First-principles data

[PET-OMat-S (machine-learned potential)] Fe3RuCoNi2 in Amm2 (remark: doubtful: the cell and its end members may not have kept one structure): mixing enthalpy with respect to Fmm2 Fe4CoNi2 and Fmm2 Ru4CoNi2 = 52.55 meV atom⁻¹